Simulation summary

| Formula | Symmetry | Case | Theory | Result |
|---|---|---|---|---|
| fcc Ir | #225 | +1.6% (111) biaxial strain, out-of-plane dimension fixed | LDA | ρ_0λ within the basal plane 3.735 10⁻¹⁶ Ω m²; ρ_0λ along c 3.840 10⁻¹⁶ Ω m²; energy relative to the unstrained structure 20.60 meV/atom; average in-plane stress (tensile positive) 13.70 GPa |
| PdBaSi2 | #166 | - | r2SCAN | ρ_0λ within the basal plane 16.43 10⁻¹⁶ Ω m²; ρ_0λ along c 43.77 10⁻¹⁶ Ω m² |
| ordered IrNiGe0.5Si0.5 | #99 | - | PBEsol | ρ_0λ within the basal plane 12.56 10⁻¹⁶ Ω m²; ρ_0λ along c 9.934 10⁻¹⁶ Ω m²; Voigt-Reuss-Hill Poisson ratio ν_VRH 0.389; polycrystalline longitudinal sound velocity 4.978 km s⁻¹; v_t (polycrystal) 2.124 km s⁻¹; elastic Debye temperature θ_D 307.1 K |
| CuPt3 | #123 | - | PBEsol | ρ_0λ within the basal plane 4.555 10⁻¹⁶ Ω m²; ρ_0λ along c 5.899 10⁻¹⁶ Ω m² |